Calculated properties

With PBEsol, we obtain for layered hexagonal (held flat) AlN with Be on 25% of the cation sites and Si on 25% of the cation sites (stress-free, one quasi-random Al24Be12Si12N48 cell) (remark: not checked against measurements) a total energy relative to the wurtzite structure of 323.1 meV per formula unit.